DFT results

The (110) surface of VMo3 (Fm-3m) (4.4 Å film) was studied in r2SCAN+SOC, where its surface energy per unit area equals 3.01 J m-2.
Within PBEsol, the (110) surface of Fe2 Mn1 Ni3 (Amm2, orthorhombic) (7.4 Å film) is found to have a density of states within about 0.2 eV of the Fermi energy of 1.200 states/eV per atom, a degree of spin polarisation around E_F of -29.14 % and a largest local spin magnetic moment μ_spin of 3.499 Bohr magnetons.
A neutral missing germanium atom in a sheet of Ge1 S1 (32-atom cell, Ge-rich) was studied in SevenNet-l3i5 (machine-learned potential), where its formation enthalpy equals 0.70 eV.
Within HSE06, the (100) surface of Ge2 Mg3 (P43212, tetragonal) (10.6 Å film) is found to have a calculated E_g of 0.00 eV.
Within r2SCAN+rVV10, the (100) surface of Ga1 In1 P1 Sb1 (Pmm2, orthorhombic) (6.3 Å film) (remark: doubtful) is found to have a WF of 4.65 eV.
Ir1 Y1 Zn1 (P31m, trigonal) was studied in PBEsol, where its density of states within about 0.4 eV of the Fermi energy equals 0.473 states/eV per atom.
A substitutional palladium impurity at the platinum site in Ba2 Li1 O6 Pt1 (Fm-3m, cubic) (1 in 4) was studied in r2SCAN (remark: doubtful: two programs disagree under PBEsol), where its substitution energy equals 1.76 eV.
Co1 Ge1 Ti1 (Pnma, orthorhombic) was studied in PBEsol, where its atomic volume equals 13.4 Å³/atom.
Within PBEsol+DMFT, Al1 Co1 Y2 (P4/mmm, tetragonal) is found to have a maximum long-time d-shell magnetic moment in the paramagnetic phase of 0.740 Bohr magnetons, a largest instantaneous d-shell magnetic moment of 1.598 Bohr magnetons and a quasi-particle mass in units of the bare band mass of 2.401.
Within vdW-DF2, the (100) surface of Rb2AgVSe4 (Fddd) (7.4 Å film) is found to have a net spin moment of 0.18 μB per atom.
Within HSE06, a substitutional indium impurity at the zinc site (site 4 of 5) in Mg3 S5 Se3 Zn5 (Pm, monoclinic) (1 in 10) is found to have a calculated widest DOS gap near the Fermi level E_F of 2.073 eV and a calculated energy separation between the highest filled and lowest empty states of 0.000 eV.
Within PBEsol, the (110) surface of Cr1 Mo2 W1 (F-43m, cubic) (8.7 Å film) is found to have a largest local spin magnetic moment μ_spin of 0.356 Bohr magnetons.